DFT results

TiB (space group Cmcm) was studied in PET-MAD, harmonic, on a structure that the potential relaxed and DFT didn't, where its frequency of the softest zone-centre optic mode with a machine-learning interatomic potential (negative when imaginary) equals 289 cm⁻¹, its highest zone-centre mode wavenumber from an ML force field neglecting LO/TO splitting equals 710 cm⁻¹, its lowest phonon frequency at cell-doubling wavevectors from a machine-learning potential (negative if imaginary) equals 189 cm⁻¹, its most negative phonon frequency (MLIP, 0 if no imaginary modes) equals 0 cm⁻¹, its highest phonon wavenumber calculated with a machine-learning force field equals 713 cm⁻¹ and its MLIP-predicted mean phonon wavenumber equals 405 cm⁻¹.